crystal & space group & case & theory & result \\
\hline
ZrPtS3Te & P3m1 & +0.5% biaxial strain in the (0001) plane & r2SCAN+D3(BJ) & energy relative to the unstrained cell 0.563 meV/atom; mean in-plane stress, positive in tension 0.796 GPa \\
GaAlN2 & Pmc21 & -1% biaxial strain in the (001) plane & r2SCAN & energy relative to the unstrained cell 3.362 meV/atom; mean in-plane stress, positive in tension -4.820 GPa \\
HgSb2Se2Cl2 & C2/m & +2.4% biaxial strain in the (001) plane, other dimensions held & PBEsol & energy relative to the unstrained cell 5.187 meV/atom; mean in-plane stress, positive in tension 1.166 GPa \\
MgLa2SnO6 & R-3 & +2.4% uniaxial strain along [0001] & PBEsol & energy relative to the unstrained cell 4.400 meV/atom; uniaxial stress, positive in tension 4.534 GPa \\